Crystal & Case & Theory & Remark & Result \\
\hline
clean Au(111) & ordered monolayer of the alcohol C4H10O (R-OH → RO* + ½ H2, R = butyl), 5.49 molecules per nm², 2 per cell & r2SCAN+rVV10 on rev-vdW-DF2 geometries & this kind of calculation missed its lab check; such changes were mostly too negative; without the herringbone reconstruction & work function change upon coating -0.55 eV \\
clean NiAl(110) surface & ordered monolayer of the phosphonic acid C2H7O3P (R-PO(OH)2 → RPO3H* + ½ H2, R = ethyl), 4.33 molecules per nm², 1 per cell & BEEF-vdW on rev-vdW-DF2 geometries & this kind of calculation missed its lab check; such changes were mostly too negative & work function change upon coating -1.90 eV \\
bare hexagonal La$_2$O$_3$(0001) & ordered monolayer of the carboxylic acid C11H5F17O2 (R-COOH → RCOO* + H*, R = 1H,1H,2H,2H-perfluorodecyl, H* on a surface anion), 2.49 molecules per nm², 1 per cell & optB88-vdW on rev-vdW-DF2 geometries & this kind of calculation missed its lab check; such changes were mostly too negative; includes a rearrangement of the surface & coating-induced vacuum level shift without band bending 0.45 eV \\
clean AlN(10-10) surface & ordered monolayer of the phosphonic acid C18H39O3P (R-PO(OH)2 → RPO3H* + H*, R = octadecyl, H* on a surface anion), 4.32 molecules per nm², 2 per cell & BEEF-vdW on rev-vdW-DF2 geometries & this kind of calculation missed its lab check; such changes were mostly too negative; protons moved, so the layer isn't quite the equation's product; the molecules pull a cation off the surface, and may etch it & coating-induced vacuum level shift without band bending -1.05 eV \\